Simulation summary

## LuCu₆O₈ (#225)
r2SCAN+U+rVV10 results
ΔHf: -1.2 eV per atom

## In31AsN32 (Pm-3m)
r2SCAN meta-GGA results
ΔHf: 0.1 eV per atom

## ScGaO₃ (#161)
r2SCAN meta-GGA results
ΔHf: -2.9 eV per atom

## LiSbSe2 (I41/amd)
r2SCAN+rVV10 results
ΔHf: -0.7 eV per atom

## K₈Ag₈Bi₇AlCl₄₀ (#2)
HSEsol results
ΔHf: -1.2 eV per atom

## PtCuIn₄ (#123)
r2SCAN meta-GGA results
ΔHf: -0.3 eV per atom

## LiAlSi₂O₆ (#15)
r2SCAN meta-GGA results
ΔHf: -3.0 eV per atom
measured: formation enthalpy = -730.1 kcal/mol (α spodumene, 298 K)

## Sc50C25P (R-3m), no spin
r2SCAN meta-GGA results
ΔHf: -0.6 eV per atom